DFT results

[DFT (r2SCAN)] Si [Fd-3m, cubic], ordered alloy formed by replacing 1 out of every 16 Si atoms with Zn, charge-neutral Si15Zn cell with F-43m symmetry, under [111] uniaxial tensile stress, remaining stresses zero: transverse strain (along [1-10], at 15% tensile strain) = -2.6 %, transverse strain (along [1-10], at 17.5% tensile strain) = -2.7 %, transverse strain (along [1-10], at 20% tensile strain) = -2.9 %, transverse strain (along [1-10], at 22.5% tensile strain) = -3.0 %
[RPBE//rev-vdW-DF2] step in which adsorbed C2H5 and adsorbed O react to give adsorbed CH3CH and adsorbed OH on Cu(111): activation barrier from the separately adsorbed reactants = 1.14 eV